{"formula": "C₁₀H₁₂CuN₄O₆", "sg": "P1̄, triclinic", "xc": "r²SCAN+rVV10", "average Bader charge of Cu [e]": 1.19, "average Bader charge of C [e]": 0.74, "average Bader charge of O [e]": -1.25, "average Bader charge of N [e]": -1.32, "average Bader charge of H [e]": 0.35}
{"formula": "WCoSi", "sg": "Pnma, orthorhombic", "xc": "r²SCAN", "average Bader charge of W [e]": 0.65, "average Bader charge of Co [e]": -0.55, "average Bader charge of Si [e]": -0.10}